Crystal, Space group, Functional, Result
TiZrN2, P4/mmm, DFT-r2SCAN, plasma energy ħω_p 7.66 eV; √⟨v_F²⟩ 7.73 ×10⁵ m/s; electrical resistivity times electron MFP 6.64 ×10⁻¹⁶ Ω m²; minimum unscreened plasma frequency 7.64 eV; highest plasma frequency ω_p in any direction 7.69 eV; resistivity–mean free path product along the best axis 6.50 ×10⁻¹⁶ Ω m²
Mn2InO5, Cmcm, DFT-HSE06, theoretical band gap E_g 0.00 eV
Ti5HfC5, C2/m, DFT-r2SCAN, Fermi-level density of states 0.34 per eV per atom
NaGeVSe3, P21/m, r²SCAN+rVV10, m_e*[010] 4.0 mₑ; m_e* (6° from c*) 4.2 mₑ; conduction-band effective mass at 6° from the a axis 9.4 mₑ